First-principles data

| Formula | Symmetry | System | Method | Remark | Result | measured |
|---|---|---|---|---|---|---|
| CuCrSe2 | R3m | (11-20) surface, 5.5 Å film | vdW-DF2 | - | net spin moment 0.75 Bohr magnetons per atom | - |
| ordered Mn₃Al₀.₅Ga₀.₅C | Fm3̄m | - | AM05 | doubtful: the k-mesh, or the interpolation on it, may be too coarse | density of states within about 0.4 eV of the Fermi energy 0.931 states/eV per atom; spin polarisation near the Fermi level -27.28 % | - |
| 3C-silicon carbide(110) | - | hydrogen-terminated film, 10.8 Å thick | PBEsol | - | VBM depth below vacuum 5.06 eV | - |
| V₃Sb₂ | R3̄m | - | PET-MAD-S 1.6 (machine-learned potential) | - | formation energy -0.20 eV per atom | - |
| aluminium sulfide (Al₂S₃) | R3̄c | Se incorporated on the S sublattice (SeS), sublattice concentration 1/18 | B3LYP | - | calculated largest gap near E_F 3.707 eV; calculated energy gap between occupied and unoccupied states 3.707 eV | undoped Al2S3 (P61): band gap 4.1 eV |
| NbO | Pm-3m | neutral H interstitial, 24-atom cell | LDA | - | density of states within about 0.4 eV of the Fermi energy 0.367 states/eV per atom | - |
| ordered W₀.₅Mo₀.₅(100) | Cmmm | 7.9 Å thin film | rVV10 | doubtful: it includes the strain energy of another functional's geometry | E_surf 3.93 J/m^2 | - |
| cristobalite-type germania(100) | P4₁2₁2 | 7.5 Å thin film | PBE0@PBE | - | calculated E_g (direct) 5.372 eV | bulk GeO2 (rutile, P42/mnm): band gap 4.68 eV |